First-principles data

Si5GeN8 (space group Pm), biaxial ε_∥ = +2%, (001) plane by PBE (remark: doubtful) → energy relative to the unstrained cell 11.31 meV/atom
NiCu3Al4 (space group Pmmm), uniaxial strain ε = +2.4% along [100] by PBEsol (remark: doubtful) → energy relative to the unstrained cell 1.834 meV/atom
In2GaAlN4 (space group Pm), +3.6% shear strain between [001] and [010] by PET-OMAD-S+D3(BJ) (machine-learned potential) → energy relative to the unstrained cell 3.308 meV/atom, shear stress 2.339 GPa
InGaSb2 (space group P3m1), -3% strain along [11-20], no Poisson relaxation by PBEsol → energy relative to the unstrained cell 7.415 meV/atom, uniaxial stress, positive in tension -2.551 GPa
WMoS2Te2, 2D form, ε_biax = +4.8% in plane by Stillinger-Weber (force field) → energy relative to the unstrained cell 46.35 meV/atom, mean in-plane stress, positive in tension 4.253 N/m
CuMnSb (space group I-4m2), uniaxial strain ε = -2% along [001] by PET-OMat-S (machine-learned potential) → energy relative to the unstrained cell 1.144 meV/atom, uniaxial stress, positive in tension -0.957 GPa
double perovskite Ca2TiSiO6, uniaxial strain ε = -1.2% along [001] by rigid-ion Morse (force field) → energy relative to the unstrained cell 0.777 meV/atom, uniaxial stress, positive in tension -2.022 GPa
Mn3Co3AsP2 (space group P-62m), shear strain of +2.25% between the [1-100] and [11-20] directions by PW91 (remark: doubtful: it includes the strain energy of another functional's geometry) → energy relative to the unstrained cell 1.593 meV/atom
SnSeN2S (space group I-4m2), +2% strain along [110], no Poisson relaxation by WC → energy relative to the unstrained cell 2.938 meV/atom, uniaxial stress, positive in tension 2.945 GPa
Ti3HfCN3 (space group Amm2), +2.25% equibiaxial strain in (100), other strain components zero by GFN1-xTB (tight binding) → energy relative to the unstrained cell 15.33 meV/atom, mean in-plane stress, positive in tension 10.14 GPa
W3Mo4 (space group Fmmm), biaxial ε_∥ = -0.8%, (001) plane by EAM (force field) → energy relative to the unstrained cell 3.239 meV/atom, mean in-plane stress, positive in tension -4.180 GPa
Cd3S2Se (space group P3m1), biaxial ε_∥ = -3%, (10-10) plane by Stillinger-Weber (force field) → energy relative to the unstrained cell 18.76 meV/atom, mean in-plane stress, positive in tension -4.023 GPa
VCoSi (space group F-43m), biaxial ε_∥ = +1%, (001) plane by r²SCAN → energy relative to the unstrained cell 3.101 meV/atom, mean in-plane stress, positive in tension 3.774 GPa
Pb2ZrTiO6 (space group Pmm2), biaxial ε_∥ = -0.75%, (100) plane by SevenNet-0 (machine-learned potential) → energy relative to the unstrained cell 0.801 meV/atom, mean in-plane stress, positive in tension -1.259 GPa
HfSe2, 2D form, ε_biax = -0.5% in plane by PET-OMAD-S (machine-learned potential) → energy relative to the unstrained cell 0.575 meV/atom, mean in-plane stress, positive in tension -0.495 N/m
CuPt-ordered In2AsSb, biaxial ε_∥ = -0.5%, (10-10) plane by CHGNet 0.3.0 (machine-learned potential) → energy relative to the unstrained cell 0.047 meV/atom, mean in-plane stress, positive in tension -0.047 GPa